Computed values

crystal	space group	system	method	E_form [eV per atom]	lab value
indium aluminum antimonide (In2AlSb3)	I-4m2	-	r2SCAN+rVV10	-0.2	-
Tc-Co-In compound TcCo2In8	Cmmm	-	r²SCAN	0.0	-
Ta-Mo compound Ta5Mo	P4/mmm	-	r2SCAN+rVV10	-0.1	-
magnesium oxide (MgO)	Pm-3m	-	r2SCAN+rVV10	-2.2	MgO (NaCl type, Fm-3m): formation enthalpy = -601.7 kJ/mol (298 K)
ordered ZnGe0.5Si0.5As2	I-4	-	r²SCAN	-0.3	-
BaSrCaMoO6	F-43m	-	HSE	-2.7	-
BaSeF6	R-3m	-	r2SCAN+rVV10	-2.7	-
ZnSb2	P43212	-	HSE	-0.1	-
Sr20Au7AlO32	I-42m	-	r2SCANh	-2.3	-
Ca3Al2O6	P21	-	r²SCAN	-3.2	Ca3Al2O6 (Pa-3): formation enthalpy = -3.353 eV/atom (298 K)
Ta2P4O15	P21	-	r²SCAN	-2.5	-
cesium cerium oxide (Cs2CeO3)	Cmc21	-	HSE	-2.3	-
Ca6SiO8	Fm-3m	-	r²SCAN	-3.1	-
strontium iridium germanide (SrIr2Ge2)	I4/mmm	-	r²SCAN	-0.7	-
CuAl2-type CrSb2	-	NM calculation	r²SCAN	0.4	-
Mg32Rh31AgSi32	Cm	-	r²SCAN	-0.7	-
Sr2ZnMoO6	P21/c	-	r²SCAN	-2.6	-
barium nickel germanide (Ba2Ni5Ge4)	C2/m	-	r²SCAN	-0.5	-
scandium rhodium oxide (Sc3RhO)	Cmcm	-	r²SCAN	-1.7	-
titanium tin oxide (TiSn2O4)	P42/mbc	-	r2SCANh	-2.2	-
calcium niobium boride (CaNbB4)	Pbam	-	r²SCAN	-0.4	-
Sr2AlO3Br	P4/nmm	-	r²SCAN	-3.0	-
Mg-Pd-Cu compound Mg3PdCu	Cmcm	-	r2SCAN+rVV10	-0.3	-
barium calcium iridium oxide (Ba3CaIr2O9)	P-3m1	-	r²SCAN	-2.2	-